DFT results

Q: What does r²SCAN+rVV10 give for YBC (space group Cmcm, no. 63)?
A: The fraction of incident solar radiation absorbed by a flat surface is 53 %, the plasmonic quality factor −ε<sub>1</sub>/ε<sub>2</sub> at 633 nm is 0.00, the 633 nm reflectivity is 45 %, the daylight transmittance at a film thickness of 10 nm is 37 %, the absolute reflectance anisotropy between polarizations at 633 nm is 20 points and the mean imaginary relative permittivity ε″ due to interband transitions in the 800–2500 nm range is 14.9.